Calculated properties

| Crystal | Space group | System | Method | Result |
|---|---|---|---|---|
| 4H-SiC | P63mc | C on Si's site next to a vacancy of Si, 4H polytype, charge -3, spin 1/2, on the hexagonal site of Si and the quasi-cubic site of Si, about Cs symmetry, nucleus: C with 1 C at 1.67 Å and 3 Si at 1.92 to 1.94 Å, 2.6 Å from the atom with the most spin, mean of 2 alike | DD-PBE0 on HSE06 geometries | isotropic ¹³C hyperfine coupling constant 15.8 MHz; dipolar part of the ¹³C hyperfine interaction, (A∥ − A_iso)/2 1.81 MHz; Voronoi atomic spin population ρ 0.015 electrons |
| C | Fd-3m | Cl on C's site, charge -2, spin 1/2, about Cs symmetry, nucleus: C with 3 C at 1.48 to 1.49 Å and 1 Cl at 2.06 Å, with the most spin | HSE06 | isotropic ¹³C hyperfine coupling constant 181 MHz; dipolar part of the ¹³C hyperfine interaction, (A∥ − A_iso)/2 61.0 MHz; Voronoi atomic spin population ρ 0.510 electrons; s-orbital spin population in the atom's PAW sphere 0.035 electrons; net p-electron spin within the atom's projector augmented-wave sphere 0.332 electrons |